Calculated properties

| crystal | space group | method | n∞ | electronic dielectric constant | n at 589 nm | birefringence in the long-wavelength limit | Δn(589 nm) | photon energy at which the direct absorption coefficient reaches 1 μm⁻¹ [eV] |
|---|---|---|---|---|---|---|---|---|
| Cs2PbI3Cl | Immm, no. 71 | r2SCAN shifted to the HSE06 gap + SOC | 2.06 | 4.23 | 2.12 | 0.296 | 0.379 | 1.75 |